BaPdS₂(010) [Cmcm]/GaGeTe(0001) [R3̄m] stack by r2SCAN+rVV10 → ideal work of separation (W_sep) 0.311 J/m^2, minimum atom–atom distance between film and substrate 3.52 Å, interfacial dipole shift -0.678 eV
Pt₂Te₃(0001) [R3̄m]/Cu(111) [Fm3̄m] stack by r2SCAN+rVV10 → ideal work of separation (W_sep) 1.37 J/m^2, minimum atom–atom distance between film and substrate 2.50 Å, work function difference (film minus the substrate) -0.357 eV
Ag(100) [Fm3̄m]/YSi₂(112̄0) [P6/mmm] stack, fit 3 by r2SCAN+rVV10 → ideal work of separation (W_sep) 1.56 J/m^2, minimum atom–atom distance between film and substrate 2.51 Å, work function difference (film minus the substrate) 0.542 eV
Fm-3m Cu(111) on I4/mmm TaNi2(110) by r2SCAN+rVV10 → ideal work of separation (W_sep) 4.18 J/m^2, minimum atom–atom distance between film and substrate 2.56 Å, work function difference (film minus the substrate) -0.0754 eV
In(101) [I4/mmm]/TaN(112̄0) [P6̄m2] stack by r2SCAN+rVV10 → ideal work of separation (W_sep) 2.30 J/m^2, minimum atom–atom distance between film and substrate 2.27 Å, work function difference (film minus the substrate) -0.715 eV
P6/mmm FeSn(0001) on Fm-3m Au(111) by r2SCAN+rVV10 → ideal work of separation (W_sep) 2.37 J/m^2, minimum atom–atom distance between film and substrate 2.70 Å, work function difference (film minus the substrate) -0.590 eV
RuAs₂(010) [Pnnm]/CuGaS₂(101) [I4̄2d] stack by r2SCAN+rVV10 → ideal work of separation (W_sep) 0.638 J/m^2, minimum atom–atom distance between film and substrate 2.25 Å, interfacial dipole shift -0.209 eV
P6222 NbSi2(0001) on P-3m1 MgO2H2(0001) by r2SCAN+rVV10 (remark: this method failed a lab check: work of separation) → ideal work of separation (W_sep) 0.549 J/m^2
Ir(111) on rutile-structured TiO₂(100) by r2SCAN+rVV10 (remark: this method failed a lab check: a work of adhesion's change between two substrates) → separation work 0.950 J/m^2, work of adhesion (capped at twice the metal surface energy) 0.954 J/m^2, equilibrium contact angle 132 degrees
PrCd(100) [Pm3̄m]/WO₃(001) [P4/nmm] stack by r2SCAN+rVV10 (remark: this method failed a lab check: work of separation) → ideal work of separation (W_sep) 3.91 J/m^2
Pnma Ni2Si(100) on P-421c Pd4S(001) by r2SCAN+rVV10 → ideal work of separation (W_sep) 3.90 J/m^2, minimum atom–atom distance between film and substrate 2.33 Å, work function difference (film minus the substrate) 0.0303 eV
KLuS₂(101̄1) [R3̄m]/Si(100) [Fd3̄m] stack, fit 2 by r2SCAN+rVV10 → ideal work of separation (W_sep) 1.02 J/m^2, minimum atom–atom distance between film and substrate 2.20 Å, interfacial dipole shift -1.94 eV
P63/m Ca5P3O12F(0001) on P63/mmc MoS2(0001) by r2SCAN+rVV10 → ideal work of separation (W_sep) 0.295 J/m^2, minimum atom–atom distance between film and substrate 2.90 Å, interfacial dipole shift -0.118 eV
Cr₅B₃(101) [I4/mcm]/NiAl(110) [Pm3̄m] stack by r2SCAN+rVV10 → ideal work of separation (W_sep) 4.11 J/m^2, minimum atom–atom distance between film and substrate 1.99 Å, work function difference (film minus the substrate) -0.0925 eV
P63mc GaN(11-20) on R-3c Ga2O3(01-12) by r2SCAN+rVV10 → ideal work of separation (W_sep) 3.05 J/m^2, minimum atom–atom distance between film and substrate 1.91 Å, interfacial dipole shift -0.0561 eV
Fe₂B(101) [I4/mcm]/ZnGeN₂(100) [Pna2₁] stack by r2SCAN+rVV10 (remark: this method failed a lab check: work of separation) → ideal work of separation (W_sep) 2.68 J/m^2
Pt(110) [Fm3̄m]/LuTaO₄(010) [P2/c] stack by r2SCAN+rVV10 (remark: this method failed a lab check: work of separation) → ideal work of separation (W_sep) 1.00 J/m^2
TmMg(111) [Pm3̄m]/CaAg(010) [Cmcm] stack by r2SCAN+rVV10 → ideal work of separation (W_sep) 1.64 J/m^2, minimum atom–atom distance between film and substrate 2.78 Å, work function difference (film minus the substrate) 0.145 eV
Fe(100) [Im3̄m]/WSi₂(001) [I4/mmm] stack by r2SCAN+rVV10 → ideal work of separation (W_sep) 4.35 J/m^2, minimum atom–atom distance between film and substrate 2.23 Å, work function difference (film minus the substrate) -0.808 eV
Ti₃O(101̄0) [P3̄1c]/TaN(100) [Fm3̄m] stack by r2SCAN+rVV10 → ideal work of separation (W_sep) 3.13 J/m^2, minimum atom–atom distance between film and substrate 2.01 Å, work function difference (film minus the substrate) 0.144 eV
HfZrO₄(001) [P1̄] [baddeleyite (001)]/HfO₂(110) [Fm3̄m] stack by r2SCAN+rVV10 → ideal work of separation (W_sep) 2.25 J/m^2, minimum atom–atom distance between film and substrate 1.93 Å, interfacial dipole shift 1.56 eV
MoN(101̄0) [P6₃mc]/Mg₂NF(001) [I4₁/amd] stack by r2SCAN+rVV10 (remark: this method failed a lab check: work of separation) → ideal work of separation (W_sep) 1.71 J/m^2
CdS(110) [F4̄3m]/ZnSnP₂(110) [I4̄2d] stack by r2SCAN+rVV10 → ideal work of separation (W_sep) 1.49 J/m^2, minimum atom–atom distance between film and substrate 2.35 Å, interfacial dipole shift 0.0386 eV
F-43m AlP(111)A on R-3m YOF(0001) by r2SCAN+rVV10 → ideal work of separation (W_sep) 1.07 J/m^2, minimum atom–atom distance between film and substrate 1.90 Å, interfacial dipole shift 1.22 eV